DFT results

Q: What does r²SCAN shifted to the HSE06 gap give for Na₄Y₃TiS₈ [No. 166]?
A: The static refractive index n(0) is 2.16, the high-frequency dielectric constant ε_∞ is 4.65, the refractive index at 589 nm is 2.25, the long-wavelength Δn is 0.123, the birefringence at 589 nm is 0.142 and the photon energy at which the direct absorption coefficient reaches 1 μm⁻¹ is 2.38 eV.

Task: estimate the r²SCAN+U shifted to the HSE06 gap result for BiFeO₄ [No. 65].
Answer: static refractive index n(0) 2.53, high-frequency dielectric constant ε_∞ 6.39, refractive index at 589 nm 2.95, long-wavelength Δn 0.166, birefringence at 589 nm 0.486 and photon energy at which the direct absorption coefficient reaches 1 μm⁻¹ 1.74 eV

Q: What does r²SCAN shifted to the HSE06 gap give for LiSrAgGeS₄ [No. 82]?
A: The static refractive index n(0) is 2.27, the high-frequency dielectric constant ε_∞ is 5.16, the refractive index at 589 nm is 2.37, the long-wavelength Δn is 0.099, the birefringence at 589 nm is 0.120 and the photon energy at which the direct absorption coefficient reaches 1 μm⁻¹ is 3.49 eV.

Task: estimate the r²SCAN shifted to the HSE06 gap + spin-orbit coupling result for Bi₂Ge₂S₅ [No. 164].
Answer: static refractive index n(0) 4.51, high-frequency dielectric constant ε_∞ 20.4, refractive index at 589 nm 4.62, long-wavelength Δn 0.325, birefringence at 589 nm 0.206 and photon energy at which the direct absorption coefficient reaches 1 μm⁻¹ 0.80 eV

Task: estimate the r²SCAN+rVV10 shifted to the HSE06 gap result for Cs₆H₃IBr₂ [No. 12].
Answer: static refractive index n(0) 1.67, high-frequency dielectric constant ε_∞ 2.80, refractive index at 589 nm 1.71, long-wavelength Δn 0.015, birefringence at 589 nm 0.018 and constringence 25

Task: estimate the r²SCAN shifted to the HSE06 gap result for NaVOF4 [P21/c].
Answer: static refractive index n(0) 1.63, high-frequency dielectric constant ε_∞ 2.66, refractive index at 589 nm 1.66, long-wavelength Δn 0.094, birefringence at 589 nm 0.101 and constringence 34

Task: estimate the r²SCAN shifted to the HSE06 gap result for Zn2VIO7 [Pc].
Answer: static refractive index n(0) 2.07, high-frequency dielectric constant ε_∞ 4.27, refractive index at 589 nm 2.13, long-wavelength Δn 0.128, birefringence at 589 nm 0.145 and constringence 23

Task: estimate the r²SCAN shifted to the HSE06 gap result for thulium pentaphosphide [No. 11].
Answer: static refractive index n(0) 3.35, high-frequency dielectric constant ε_∞ 11.2, refractive index at 589 nm 3.77, long-wavelength Δn 0.153, birefringence at 589 nm 0.432 and photon energy at which the direct absorption coefficient reaches 1 μm⁻¹ 1.33 eV